Simulation summary

compound; space group; system; theory; remark; result
the gas-phase reaction SiH2Cl2 → SiCl2 + H2; -; -; ωB97M(2)//PBE0-D3(BJ); the same calculation in ωB97M-V missed its lab check; enthalpy of activation at 298 K (one step) 317.5 kJ mol⁻¹
polar orthorhombic Hf₀.₅Zr₀.₅O₂ (space group 29) with cation-site Y at 6.25% and compensating O vacancies on 1.56% of the O sublattice; -; Hf₁₅Zr₁₅Y₂O₆₃ SQS supercell, one configuration, matched to the polar phase's (111) plane at +3% biaxial strain, own lowest-energy orientation; r2SCAN+rVV10; not checked against measurements; energy relative to the polar o-phase (Pca2_1) film 0.0 meV per formula unit
WAlB; Cmcm; r2SCAN cell and atomic positions, with b > a > c; LAK + Boltzmann transport with a constant mean free path; not checked against measurements; "transverse orbital magnetoresistance Δρ/ρ at Bλ = 100 T nm (averaged over three axes) 2.8 %; transverse orbital magnetoresistance Δρ/ρ at Bλ = 1000 T nm (averaged over three axes) 73 %; ordinary (orbital) longitudinal magnetoresistance averaged over three axes at a field–mean-free-path product of 100 T nm 1.3 %; ordinary (orbital) longitudinal magnetoresistance averaged over three axes at a field–mean-free-path product of 1000 T nm 23 %"
H-terminated 4H-SiC(0001) (one H per surface Si); -; "Hf atom (in C6H18HfN3; bonded to 3 N, and to Si of the surface) of the adsorbed product of the step Si-H* + Hf(NMe2)4 → Si-Hf(NMe2)3* + HNMe2, adsorption density 1.02 nm⁻²"; r2SCAN on r2SCAN+rVV10 geometries; the product may have lower forms; "Bader charge on Hf in the ground state 2.16 e; Bader charge of Hf with the core hole (hole charge included) 1.98 e; core-hole-induced increase in the adsorbate's Bader electron count (overestimates CT) 0.42"